Computed values

| compound | symmetry | case | theory | remark | result |
|---|---|---|---|---|---|
| hydroxylated (111) surface of bixbyite Y2O3 with 3.1 bridging OH groups per nm², following adsorption of 0.5 HCl per nm² | - | 1.94 nm² surface cell | HSE06//r2SCAN+rVV10 | - | vacuum-level shift ΔE_vac from the unmodified surface, with the slab-interior potential as reference 0.31 eV |
| Si(100)(2×1)-Cl, one Cl atop each dimer atom | - | etch step (*Si)2(*SiCl)SiCl + H(g) → (*Si)(*SiCl)SiHCl + *Si• (H• breaking the Si-Si back bond), 1.18 nm² surface cell | transition-state theory on HSE06-D3(BJ)//r2SCAN+rVV10 with a ωB97M-V cluster correction | r2SCAN+rVV10 missed its lab check on barriers; semilocal DFT tends to lower or remove radicals' barriers; the saddle may be that of another motion | log10 r (r in s⁻¹ per free site) from the gas phase at 1 Torr, 25 °C 4.1; log10 r (r in s⁻¹ per free site) from the gas phase at 1 Torr, 250 °C 4.7; log10 r (r in s⁻¹ per free site) from the gas phase at 1 Torr, 600 °C 5.0 |
| divanadium nitride | P-31m | vacancy-mediated migration of cadmium, at a V lattice site with a paired V vacancy, rich limits bounded by the pure elements or by spontaneously forming vacancies, no competing compounds included | PBEsol on r2SCAN geometries | the same calculation in r2SCAN missed its lab check; diffusion in real samples may be far faster | Ea for diffusion, equilibrium cv, V-rich 5.39 eV; Ea for diffusion, equilibrium cv, N-rich 3.70 eV |
| tantalum(IV) carbide | Fm-3m | isolated 0.89 nm thick (100) slab, 4-atomic-layer-thick film | PBEsol + non-self-consistent spin-orbit coupling on rescaled r2SCAN geometries | - | DOS at EF 0.307 states/(eV atom) |
| As1 Ge1 Se1 | Pnna | Bi(Se) center | HSE06 hybrid DFT | not checked against measurements | E_ZPL (hole capture, initial charge -1) 1.53 eV; dFC (hole capture, initial charge state -1) 0.15 eV; avg. phonon energy (h⁺ capture at q = -1) 23 meV; lower-bound estimate of the Huang–Rhys parameter S for hole trapping in charge state -1 6.3; ΔEb (classical, nonradiative hole capture, q = -1) 3.22 eV; Eem (radiative h⁺ capture, initial charge -1) 1.38 eV |
| single interstitial Rh atom in a-MgAl2O4 | - | q = 0, average of the lowest-energy sites of the cells | r2SCAN meta-GGA | a learned potential made the glass | Bader charge of Rh -0.23 e; total spin moment M_tot 1 μ_B |
| O-adsorbed NiAl(110) (θ = 8.7 O/nm², initially adsorbate-free surface) | - | 0.92 nm² surface cell | RPBE//r2SCAN+rVV10 | a rebuilt layer, which a real surface needn't reach; r2SCAN+rVV10 missed its lab check on level shifts | work function change relative to the unmodified surface 0.64 eV |
| 4H-carborundum | - | Cl(C)–Al(Si) pair, 4H polytype, charge +2, on the Si site with 4 C at 1.88 to 1.89 Å and the C site with 4 Si at 1.89 Å, atom: C with 3 Si at 1.85 to 1.88 Å and 1 Al at 1.91 Å, 1.9 Å from the defect | r2SCAN ΔSCF | such values missed their lab check | C 1s XPS chemical shift vs. the equivalent site in the defect-free crystal 0.15 eV; C 1s core-level binding energy shift relative to the average over C sites in the perfect crystal 0.13 eV; initial-state term of ΔEB(C 1s) (defective minus perfect crystal, same site) 0.14 eV; final-state contribution to the C 1s core-level shift relative to the same site in the perfect crystal 0.01 eV |
| O interstitial near the SiO2/4H-SiC(11-20) interface | - | z = 1.0 Å into a-SiO2 (z = 0 at interface 2), nearest bonded atoms 2 Si at q = +2 and 2 Si at q = -2 | HSE06 hybrid DFT | one site in one model; includes a wider rearrangement of the stack; the defect moves or rebonds away from this site; its depth differs with its charge; this method missed its lab check | effective U for charge state +1 0.16 eV |
| Ga on one Ti site 4.2 Å below the TiN(100) surface | - | - | BEEF-vdW on rescaled rev-vdW-DF2 geometries | the same calculation in rev-vdW-DF2 missed its lab check on pure metals | Ga-on-Ti defect formation energy E_f (chemical potentials: gas-phase GaH3 − 3/2 H2 for Ga, elemental solid for Ti) 2.95 eV |
| α-quartz SiO2 | P3221 | Al on Si's site next to S on O's site, charge 0, spin 1/2, about C1 symmetry, nucleus: O with 2 Si at 1.59 to 1.62 Å, 3.02 Å from the atom with the most spin | HSE06 hybrid DFT | - | ¹⁷O A-tensor eigenvalue of smallest magnitude 1.93 MHz; oxygen-17 hyperfine interaction tensor eigenvalue with the middle absolute value 1.99 MHz; ¹⁷O HFC principal value Aii (greatest in magnitude) -12.3 MHz; A_iso^core(¹⁷O) 3.75 MHz |
| hafnium(III) nitride | Fm-3m | randomly distributed substitutional Ru on Hf sites, 24% of Hf sites, equivalent to 12.0 per 100 total lattice sites | r2SCAN on PBEsol geometries | not fully relaxed | DOS at EF 0.21 states/(eV atom) |
| Hf–Tl pair (neutral atoms, isolated) | - | lowest-lying state found, rV(r)/(Z_1Z_2) in atomic units | scalar-relativistic r2SCAN | not checked against measurements; lacks spin-orbit coupling, which matters here | screening function at r = 2 Å 0.000108; screening function at r = 2.2 Å 3.07e-05; screening function at r = 2.4 Å -1.32e-05; screening function at r = 2.6 Å -3.65e-05 |
| decomposition of SiH3Cl* to SiH2Cl* + H* over silicon-terminated tetragonal MoSi2(112) with preadsorbed fluorine (16.9 atoms/nm²) | - | surface cell area 1.24 nm² | optB88-vdW//rev-vdW-DF2 | the same calculation in rev-vdW-DF2 missed its lab check on clean surfaces' barriers; the layer has a lower arrangement that the search missed; the surface itself rearranges; the layer rearranges into a higher form than its reference, and a lower one may exist; may include a further rebuilding of the surface | transition-state energy referenced to the vapour-phase reactant 1.41 eV |
| the aqueous oxidation of the Ge-Si bond of Ge(OSiH3)3-SiH3 (a cluster model of SiGe under its native oxide) by peracetic acid | - | 3 further explicit waters, etchant at 1 mol/L, an alternative to the lowest path found, multistep oxidation | LC-ωPBE-D3(BJ)/SMD//B3LYP-D4 | this method missed its lab check; ωB97M-V's barriers for Ge and SiGe are far above those from measured etch rates | Gibbs free energy of activation ΔG‡ at 25 °C for the greatest climb from the reactants or any previously reached minimum 74.8 kJ mol⁻¹ |
| clean monoclinic ZrO2(001) | - | ordered monolayer of the thiol C10H5F17S (R-SH → RS* + H*, R = 1H,1H,2H,2H-perfluorodecyl, H* on a surface anion) | optB88-vdW on rev-vdW-DF2 geometries | this kind of calculation missed its lab check; at one density or more, includes a rearrangement of the surface | molecular areal density of lowest energy per molecule (candidates 1.86, 2.48 and 3.73) 1.86 molecules/nm² |
| β-Ga2O3 | C2/m | Si on Ga's site next to Ti on Ga's site, charge +1, spin 1/2, on the Ga site with 4 O at a mean 1.84 Å and the Ga site with 6 O at a mean 2.00 Å, about Cs symmetry | PBEsol on HSE06 geometries | - | combined contribution of all gallium atoms to the net spin magnetisation 0.14 electrons; combined contribution of all oxygen atoms to the net spin magnetisation 0.20 electrons; combined contribution of all silicon atoms to the net spin magnetisation 0.00 electrons; combined contribution of all titanium atoms to the net spin magnetisation 0.65 electrons |
| reaction SiH3CH3* → CH3* + SiH3* on Si-terminated IrSi(011) (axes b < a < c) precovered with 8.9 CH3 per nm² | - | surface cell area 1.57 nm² | r2SCAN+rVV10//rev-vdW-DF2 | the same calculation in rev-vdW-DF2 missed its lab check on clean surfaces' barriers; the layer rearranges into a lower form than its reference; the layer has a lower arrangement that the search missed; the barrier may be too high, as the path starts above the reactants' lowest state; counts from the reactant's rearranged layer; the top may be too high, as its layer is in a higher form than the reactant's; the barrier may be too low, as DFT didn't follow the whole path | intrinsic activation energy of the surface step, from the adsorbed reactant 2.94 eV |
| gaseous Hf(iPr)Cl3 | - | name: trichloro(isopropyl)hafnium | binary-encounter-Bethe (BEB) theory on G0W0 levels//ωB97X-D3(BJ) | not checked against measurements | total ionisation cross section σ_ion for 10 eV electrons 0.0549 Å²; total ionisation cross section σ_ion for 12 eV electrons 0.352 Å²; total ionisation cross section σ_ion for 15 eV electrons 3.09 Å²; total ionisation cross section σ_ion for 20 eV electrons 8.81 Å²; total ionisation cross section σ_ion for 30 eV electrons 16.4 Å²; total ionisation cross section σ_ion for 50 eV electrons 22.2 Å² |
| AlN | P63mc | cleavage on the (10-11) plane, wurtzite structure, cut between atomic planes 0.39 Å apart, with Al outermost on both sides | r2SCAN meta-GGA | - | number of broken bonds per unit area 17.1 per nm²; constrained (uniaxial-strain) modulus M normal to the plane 390 GPa |
| As dangling bond backed by one each of Al, Ga and In, with an Br atom added, near the interface of Al2O3 on As-terminated In0.5Ga0.5As(001) | - | depth 0.8 Å in In0.5Ga0.5As from interface 2, between its lower As-terminated (001) face and Al2O3 | HISS | one site in one model; the site was built around H, so may be tight; a lower structure may be missing; the passivant doesn't stay bonded at the defect; the defect moves or rebonds away from this site; not checked against measurements | bromine binding energy (positive when bound, relative to the free atom) for a charge-conserving reaction at q = -1 2.69 eV; energy released on binding a free Br atom with the Fermi level at the bottom of the In0.5Ga0.5As conduction band 2.69 eV |
| zirconium trialuminide | I4/mmm | fluorine atoms inserted at random interstitial positions, D0₂₃-type, 5.8 for every 100 host lattice sites | DFT (PBEsol) | - | minimum F–F nearest-neighbor distance 2.21 Å; closest F···Zr contact 2.21 Å; closest F···Al contact 1.82 Å; minimum Zr–Zr nearest-neighbor distance 3.86 Å; closest Zr···Al contact 2.70 Å; minimum Al–Al nearest-neighbor distance 2.50 Å |
| alpha-aluminum(III) oxide | - | Mg(Al)–Ca(Al) pair, charge -1, spin 1/2, about C1 symmetry, nucleus: O with 2 Al at 1.85 to 1.92 Å, 1 Mg at 1.99 Å and 1 Ca at 2.12 Å, with the most spin | r2SCAN on HSE06 geometries | in a test radical the isotropic part was over 25% off the all-electron value | a_iso(¹⁷O) -89.8 MHz; ¹⁷O anisotropic hfi parameter (A∥ − a)/2 -77.2 MHz |
| HfZrO4 | Pc | Mn on Hf's site, polar orthorhombic phase, Hf and Zr in alternate (001) planes, charge -1, spin 2, about C1 symmetry, nucleus: O with 1 Mn at 1.97 Å, 1 Hf at 2.07 Å and 1 Zr at 2.20 Å, 1.97 Å from the atom with the most spin | r2SCAN on HSE06 geometries | in a test radical the isotropic part was over 25% off the all-electron value | a_iso(¹⁷O) -1.10 MHz; ¹⁷O anisotropic hfi parameter (A∥ − a)/2 1.94 MHz |
| niobium disilicide | P6222 | C bound to the Si vacancy, C 3-fold coordinated to Si, vacancy creation included, C from CH4 precursor giving off H2, Si removed to its elemental phase | PBEsol on rescaled r2SCAN geometries | not checked against measurements | solution energy E_sol excluding zero-point energy 5.12 eV; energy of solution corrected for zero-point vibrations using r2SCAN frequencies 4.56 eV |
| IrH(PF3)4* dissociation to Ir(PF3)4* + H* on O/Ir(111) with 5.0 O atoms/nm² | - | surface cell area 1.61 nm² | RPBE//rev-vdW-DF2 | this method puts whole depositions too far uphill; a pose with a barely broken bond is lower; an adsorbed state may be short-lived | reaction energy with each species adsorbed separately 2.12 eV |
| gas-phase ligand exchange Ru(CH2CHCH2)2(cod) + BH3 → RuH(CH2CHCH2)(cod) + BH2CH2CHCH2 | - | cod: 1,5-cyclooctadiene | r2SCAN-D4//ωB97X-D3(BJ) | not checked against measurements; one step's saddle wasn't found in DFT | 298 K enthalpy of the transition structure for elementary step 1 of 2 on the singlet PES relative to infinitely separated reactants 33.9 kJ mol⁻¹ |
| the reaction SiH3Cl* → SiH2Cl* + H* on Co/Si-terminated CoSi(100) precovered with 2.6 acac per nm² | - | 1.56 nm² cell, acac: acetylacetonate | harmonic transition-state theory on RPBE//rev-vdW-DF2 | the barrier may be too high, as the path starts above the reactants' lowest state; the reactant is unbound in this method, so this means little | decadic logarithm of the forward rate coefficient in s⁻¹ at 200 °C 7.2; decadic logarithm of the forward rate coefficient in s⁻¹ at 300 °C 8.3; decadic logarithm of the forward rate coefficient in s⁻¹ at 400 °C 9.1 |
| substitutional Cu on Al sites at the θ-CuAl2 (112)[1-10] symmetric tilt boundary | - | boundary loaded with 1.21 solute atoms per nm² | r2SCAN meta-GGA | not checked against measurements; may include another fault beside the boundary; a lower structure may exist | E_seg (best site, relative to the matching site in bulk CuAl2, negative if bound) -0.73 eV |
| Si–O bond-breaking reaction of HF with the aluminum silicate cluster Si(OH)3-OAl(OH)2(H2O) in water | - | associative attack at 1 molar etchant, with 3 more water molecules included explicitly | ωB97M-V/C-PCM//B3LYP-D4 | this method missed its lab check; the change with temperature is unreliable; the metal has fewer neighbors than in many solids, so may react far more easily than its film; the metal may hold too few waters; forms with a further bridge, which can be much lower, were left out | log10 of the Eyring rate constant per bond (s⁻¹) at 80 °C and 1 M etchant 4.7 |
| single interstitial K atom in a-TaC | - | relaxed from the largest voids, site-averaged | PBEsol on r2SCAN geometries | not checked against measurements; a learned potential made the glass; an estimate, as the glass settled further at some sites; the glass settled further at some sites | insertion energy relative to bulk K 2.05 eV |
| interstitial O near the a-HfO2/a-Al2O3 interface | - | 0.9 Å into the amorphous HfO2 from interface 1, bonded to 1 Hf + 1 O at charge +2, bonded to 2 Al + 1 Hf at charge -2 | TASK | one site in one model; shallow levels aren't counted; includes a wider rearrangement of the stack; its depth differs with its charge | stable defect charge at EF − EV = 0, with EV that of a-HfO2 2 e; stable charge state at the CBM of amorphous HfO2 -2 e |